First-principles data

We ran DFT (r2SCAN) on Pd3Sb4ScSr2 in P-4m2 and found that its Sc NQCC (absolute value) is 1.96 MHz and its highest pure quadrupole resonance frequency of scandium is 0.419 MHz.
When Ca2Mg3Ga2 in C2/m is calculated with DFT (r2SCAN), the Ga NQCC (absolute value) is 16.7 MHz and the highest pure quadrupole resonance frequency of gallium is 8.94 MHz.
We ran r2SCAN+U on manganese tantalate in P42/mnm and found that its Ta NQCC (absolute value) is 678 MHz and its highest pure quadrupole resonance frequency of tantalum is 143 MHz.
We ran r2SCAN+rVV10 on HfK2S2Se in Cmcm and found that its S NQCC (absolute value) is 0.356 MHz and its highest pure quadrupole resonance frequency of sulfur is 0.195 MHz.
We ran DFT (r2SCAN) on CaGa3Sr2Zn4 in P-4m2 and found that its Ca NQCC (absolute value) is 2.47 MHz and its highest pure quadrupole resonance frequency of calcium is 0.530 MHz.
When CsScTe3Zn in Cmcm is calculated with r2SCAN+rVV10, the Zn NQCC (absolute value) is 6.01 MHz, the highest pure quadrupole resonance frequency of zinc is 1.66 MHz, the scandium electric field gradient (Vzz) is 1.85 ×10²¹ V/m², the Sc quadrupolar asymmetry parameter ηQ is 0.26, the Sc NQCC (absolute value) is 9.85 MHz and the highest pure quadrupole resonance frequency of scandium is 2.10 MHz.
When La2PdPt4Sb3 in P-4m2 is calculated with DFT (r2SCAN), the Pd NQCC (absolute value) is 49.8 MHz and the highest pure quadrupole resonance frequency of palladium is 14.9 MHz.
We ran DFT (r2SCAN) on Al2Ga2O9Sb2 in Pbam and found that its Al NQCC (absolute value) is 2.45 MHz, its highest pure quadrupole resonance frequency of aluminum is 0.680 MHz, its antimony electric field gradient (Vzz) is -37.2 ×10²¹ V/m², its Sb quadrupolar asymmetry parameter ηQ is 0.05, its Sb NQCC (absolute value) is 489 MHz and its highest pure quadrupole resonance frequency of antimony is 147 MHz.
When CrMnB4 in Immm is calculated with DFT (r2SCAN), the Mn NQCC (absolute value) is 23.5 MHz, the highest pure quadrupole resonance frequency of manganese is 6.35 MHz, the boron electric field gradient (Vzz) is 0.82 ×10²¹ V/m², the B quadrupolar asymmetry parameter ηQ is 0.05, the B NQCC (absolute value) is 0.802 MHz and the highest pure quadrupole resonance frequency of boron is 0.401 MHz.
When SSeSn3Te in P21/m is calculated with r2SCAN+rVV10, the S NQCC (absolute value) is 3.52 MHz and the highest pure quadrupole resonance frequency of sulfur is 1.80 MHz.
When MnTe4Ti in P2/m is calculated with r2SCAN+rVV10, the Ti NQCC (absolute value) is 11.6 MHz and the highest pure quadrupole resonance frequency of titanium is 2.28 MHz.
When Ba2MnSi2O7 in C2/c is calculated with r2SCAN+U, the Mn NQCC (absolute value) is 35.2 MHz, the highest pure quadrupole resonance frequency of manganese is 10.3 MHz, the silicon electric field gradient (Vzz) is 3.37 ×10²¹ V/m² and the Si quadrupolar asymmetry parameter ηQ is 0.64.
We ran DFT (r2SCAN) on Au2PdTi2 in Cmcm and found that its Pd NQCC (absolute value) is 70.6 MHz and its highest pure quadrupole resonance frequency of palladium is 20.6 MHz.
When Br6CaRb2Sn in P21/c is calculated with r2SCAN+rVV10, the Ca NQCC (absolute value) is 0.358 MHz, the highest pure quadrupole resonance frequency of calcium is 0.074 MHz, the tin electric field gradient (Vzz) is 1.08 ×10²¹ V/m² and the Sn quadrupolar asymmetry parameter ηQ is 0.44.
When cristobalite-type BAsO4 in I-4 is calculated with DFT (r2SCAN), the As NQCC (absolute value) is 3.63 MHz, the highest pure quadrupole resonance frequency of arsenic is 1.82 MHz, the oxygen electric field gradient (Vzz) is 14.7 ×10²¹ V/m², the O quadrupolar asymmetry parameter ηQ is 0.45, the O NQCC (absolute value) is 9.11 MHz and the highest pure quadrupole resonance frequency of oxygen is 2.63 MHz.
We ran DFT (r2SCAN) on B2Nb2Ru5Zn in P4/mbm and found that its Zn NQCC (absolute value) is 1.29 MHz, its highest pure quadrupole resonance frequency of zinc is 0.386 MHz, its boron electric field gradient (Vzz) is 0.28 ×10²¹ V/m², its B quadrupolar asymmetry parameter ηQ is 0.14, its B NQCC (absolute value) is 0.277 MHz and its highest pure quadrupole resonance frequency of boron is 0.139 MHz.